DFT results

Crystal  System  Theory  Remark  Result
α-cristobalite SiO2(101) with 4.9 single silanols per nm²  band of the O-H stretch of weakly hydrogen-bonded OH bonded to Si (one mode per cell) at the reacting site before the step O-Hf(C5H5)(OH)2* + H2O → O-Hf(OH)3* + CpH (earlier: HfCp(NMe2)3 binds at O-H and loses NMe2 as HNMe2, then H2O replaces the grafted group's NMe2 with OH, releasing HNMe2 (twice)), 1.6 nm² cell  GGA-PBEsol  such values missed their lab check in r2SCAN+rVV10  harmonic vibrational frequency 3464 1/cm
gaseous Ga(GeH2CH3)(CH3)2  -  ωB97X-D3(BJ)  -  μ_tot 1.10 D
In-Ga-Zn oxide (amorphous, 2:1:1 metal atomic ratio)  nearest metal to an H on metal at an O vacancy holding one H (charge +1)  r²SCAN  such values missed their lab check; a learned potential made the glass; some sites include a lasting rearrangement of the glass  site-averaged magnitude of the ⁶⁷Zn NMR quadrupolar coupling C_Q (7 such Zn sites) 21.2 MHz; smallest magnitude of C_Q = e²qQ/h for ⁶⁷Zn among 7 sites where the species is Zn 15.4 MHz; maximum absolute nuclear quadrupole coupling constant C_Q of zinc-67 among 7 sites where that atom is zinc 32.1 MHz; 1σ spread in the magnitude of C_Q(⁶⁷Zn) across 7 Zn sites 5.3 MHz; mean absolute value of C_Q(Zn-67) over the 4 sites bonded to 3 O plus 1 H 18.1 MHz; mean absolute value of C_Q(Zn-67) over the 3 sites bonded to 4 O plus 1 H 25.4 MHz
am-Ga2O3  Ga atom (bonded to 4 O at 1.83 to 1.87 Å), pristine structure from quench run 5  r2SCAN with semicore states  such values missed their lab check; a learned potential made the glass  ⁷¹Ga NMR quadrupolar coupling parameter C_Q -19.9 MHz
SiCl3F(ads) → SiCl3(ads) + F(ads) on HfSi(210) (Si termination, b < c < a setting)  -  harmonic transition-state theory on RPBE//rev-vdW-DF2  the path may rise further; only an estimate, as no saddle converged; further bonds break past the saddle  300 °C reverse rate constant per site at unit coverages, log10(k/s⁻¹) -1.8; log10 γ at 300 °C, γ = reaction probability per gas-surface collision -6.7
SiClCH2CHCH2(ads) → CH2CHCH2(ads) + SiCl(ads) on NiSi(010) (Ni–Si termination, axis order b < a < c)  -  harmonic transition-state theory on r2SCAN+rVV10//rev-vdW-DF2  the same calculation in rev-vdW-DF2 missed its lab check on barriers  log10 k_fwd (s⁻¹) at 200 °C 2.1; log10 k_fwd (s⁻¹) at 300 °C 4.0; log10 k_fwd (s⁻¹) at 400 °C 5.4; 300 °C reverse rate constant per site at unit coverages, log10(k/s⁻¹) 2.7
solid V(iPr-amd)(C5Me5)Cl  molecular crystal, space group P21/c, Z = 4 in the primitive cell  rev-vdW-DF2  this method missed its lab check on differences between like compounds; this functional's sublimation energies depend on the pseudopotentials  static sublimation energy without vibrational contributions 129.9 kJ mol⁻¹; approximate solid-to-gas enthalpy change at 298 K (static energy change − 2RT) 124.9 kJ mol⁻¹; intermolecular cohesive energy (molecules fixed in their crystal conformation) 136.1 kJ mol⁻¹; monomer relaxation energy E(optimized) − E(crystal geometry) -6.2 kJ mol⁻¹
clean Ir(111) surface  band of the antisymmetric Ge-H stretch of GeH3 bonded to Ir (one mode per cell) at the reacting site after the step GeH4 → GeH3* + H*, cell area 1.0 nm²  rev-vdW-DF2  not checked against measurements; the product may have lower forms  integrated IR absorption intensity per cell, polarised along the surface normal 0.0 km/mol
In-Ga-Zn oxide (amorphous, 1:4:1 metal atomic ratio)  Zn atom (bonded to 5 O; 3.70 Å from the defect) at interstitial H (charge -1; as a hydroxyl; nearest metals Ga at 2.5 Å, Ga at 2.6 Å, In at 2.8 Å, Ga at 2.8 Å and Ga at 3.6 Å)  r²SCAN  such values missed their lab check; a learned potential made the glass; metals trap two of the electrons, and in HSE06 such forms are almost never as stable as charge +1  ⁶⁷Zn quadrupole coupling C_Q (eQV_zz/h) -17.1 MHz; EFG asymmetry parameter η 0.50
Na/Sc co-doped rocksalt ZnO with 8.33% Na and 8.33% Sc on the cation sites  zero external stress, random alloy modelled by one Zn40Na4Sc4O48 SQS  r2SCAN+rVV10  not checked against measurements  a-axis length 4.291 angstrom
cubic GaP  H(i)-H(i) pair, charge 0, D2d symmetry, local vibrational mode: the 3rd highest of 3, mainly a rattling of the whole H2 molecule  r²SCAN  -  harmonic frequency 662 1/cm; harmonic frequency calculated in the 64-atom host supercell with one k-point 673 1/cm; wavenumber ν̃ in the harmonic approximation for ²H on both H sites of the defect 481 1/cm
3C-SiC  point defect Mn(i), net charge: +2, number of unpaired electrons: 5  r2SCAN + T-matrix  not checked against measurements; the defect's scattering is probably a little low; a charged defect's resonance can depend on the cell's size; leaves out scattering by the defect's spin or reorientation  ν_res, lowest resonant scattering frequency of phonons, sharp or broad, from phase shifts 6.7 THz
(10-10) surface of AlN with one NH2 group bonded to each outermost aluminum and one hydrogen atom to each outermost nitrogen  band of the rock of NH2 bonded to Hf (the lower in wavenumber of 2 such; 2 modes per cell) at the reacting site before the step N-H* + N-Hf(NH2)3* → (N)2Hf(NH2)2* + NH3 (earlier: HfCl4 binds at N-H and loses Cl as HCl, then NH3 replaces the grafted group's Cl with NH2, releasing HCl (three times)), cell area 0.9 nm²  r2SCAN+rVV10  not checked against measurements; less sure, as it couples to atoms that were held  integrated IR absorption intensity per cell, polarised along the surface normal 18 km/mol
gas-phase dissociation Fe(C2Me2)(CO)4⁺ → Fe(CO)4⁺ + MeC≡CMe  C2Me2: 2-butyne  ωB97M-V//ωB97X-D3(BJ)  not checked against measurements; far from the other functionals; the double hybrid and the other functionals disagree; a ground state's spin is unsure  dissociation energy at 0 K 1.25 eV
polar orthorhombic (Pca21) Hf0.5Zr0.5O2 with Sc on 12.5% of the cation sites and compensating vacancies on 3.12% of the O sites  (111) film at +2% biaxial strain, one quasi-random Hf14Zr14Sc4O62 cell, lowest unconstrained path found for polarization reversal in 32 formula units  r2SCAN+rVV10  the polar phase is strongly distorted  volume per cation at the transition state 33.75 Å³; calculated energy gap (at the transition state) 4.26 eV
SiH2Cl2* → SiH2Cl* + Cl* step on Co/Si-terminated CoSi(100) carrying 1.3 preadsorbed N,N'-diisopropylacetamidinate (iPr-amd) ligands per nm²  1.56 nm² cell, iPr-amd: N,N'-diisopropylacetamidinate  harmonic transition-state theory on optB88-vdW//rev-vdW-DF2  the same calculation in rev-vdW-DF2 missed its lab check on clean surfaces' barriers; the barrier may be too high, as the path starts above the reactants' lowest state  300 °C reverse rate constant per site at unit coverages, log10(k/s⁻¹) 4.6; log10 γ (reaction probability per gas-phase collision with the surface, no blocking by the layer, 300 °C) 0.0
a-InGaZnO4 with 6.9 surface OH sites per nm²  gain peak (mostly the O-H stretch of OH bonded to Ga and W) in the infrared difference spectrum (after less before, reacting groups only, field normal to the surface, 20 cm-1 line width) of the step O-WF5* + H2O → O-WF4(OH)* + HF (earlier: WF6 binds at O-H and loses F as HF), cell area 1.2 nm²  r2SCAN+rVV10  not checked against measurements; one small patch, and a learned potential made the glass; the product may have lower forms  ΔIIR gained per cell (equal-height single line) 59 km/mol
the reaction N2H4* → NH2NH* + H* on Mo(321) precovered with 2.7 CH2CHCH2 per nm²  1.11 nm² cell  harmonic transition-state theory on rev-vdW-DF2  this method missed its lab check on clean surfaces' barriers; any barrier to entering the layer is left out  log10 γ (reaction probability per gas-phase collision with the surface, no blocking by the layer, 300 °C) 0.0
reaction SiF* → F* + Si* on Si-terminated tetragonal WSi2(112) precovered with 12.1 O per nm²  surface cell area 1.24 nm²  optB88-vdW//rev-vdW-DF2  the same calculation in rev-vdW-DF2 missed its lab check on clean surfaces' barriers; the surface itself rearranges; the layer rearranges into a higher form than its reference, and a lower one may exist; may include a further rebuilding of the surface  ETS − E(separately adsorbed products) 1.20 eV; change in transition-state energy from the clean surface, with both energies relative to the gas 0.42 eV
loss of one hydrogen atom from CH3* to give CH2* + H* on Rh(211) precovered with CH3 at 7.5 per nm²  surface cell area 1.07 nm²  harmonic transition-state theory on rev-vdW-DF2  this method missed its lab check on clean surfaces' barriers; the layer rearranges into a higher form than its reference, and a lower one may exist  log10 k_fwd (s⁻¹) at 200 °C 10.9; log10 k_fwd (s⁻¹) at 300 °C 11.3; log10 k_fwd (s⁻¹) at 400 °C 11.6
Si(100)-(2×1), with one H on each dimer atom  etch step (*Si)2(*SiH)SiH + H2O2(g) → (*Si)(*SiH)SiH(OH) + *Si(OH) (H2O2 breaking the Si-Si back bond; doped with As; As in place of a subsurface Si, two bonds from the site), 1.18 nm² cell  rev-vdW-DF2//r2SCAN+rVV10  not checked against measurements; a state is metallic, and so sensitive to the k-mesh; for very heavy doping, and the dopant's effect is uncertain by about 0.1 eV; other bonds change too  ΔE (separated reactants → product) -3.95 eV
interstitial H in amorphous In-Sn-Zn-O with an In:Sn:Zn atomic ratio of 3:1:2  145-atom supercell, sample 3  HSE06 + transition-state theory with r2SCAN prefactors  a learned potential made the glass; the activation energy is too high, to judge by measurements on In-Ga-Zn oxides  log10 of the defect diffusivity in cm²/s, charge +1, 100 °C -16.4; log10 of the defect diffusivity in cm²/s, charge +1, 200 °C -13.2; log10 of the defect diffusivity in cm²/s, charge +1, 300 °C -11.1; log10 of the defect diffusivity in cm²/s, charge +1, 400 °C -9.7
a-Ga-Zn-O (cation ratio Ga:Zn = 1:1)  Ga atom (bonded to 4 O; 3.94 Å from the defect) at an O vacancy (charge 0; the missing O was bonded to 2 Ga and 1 Zn; nearest metals Ga at 1.2 Å, Ga at 1.6 Å, Zn at 2.1 Å, Zn at 2.8 Å and Ga at 3.2 Å)  HSE06 on r2SCAN geometries  such values missed their lab check; a learned potential made the glass  ⁷¹Ga NMR quadrupolar coupling parameter C_Q -10.1 MHz
alpha-GaN  Sn(Ga)-V(Ga) pair, charge +1, spin 3/2, about Cs symmetry, nucleus: N with 3 Ga at 1.93 to 1.95 Å, 3.63 Å from the atom with the most spin  r2SCAN on HSE06 geometries  the ground state is unsure; in a test radical the isotropic part was over 25% off the all-electron value  ¹⁴N Fermi contact hyperfine constant 19.6 MHz; dipolar hyperfine coupling T of ¹⁴N (A∥ = A_iso + 2T) 12.4 MHz